When N at the Σ19 (331)[1-10] symmetric tilt grain boundary in fcc Cu (0.9 solute atoms per nm²) is calculated with RPBE (remark: the same calculation in r2SCAN missed its lab check), the segregation energy from its most stable site in bulk Cu (negative if bound) (most stable site) is -0.48 eV.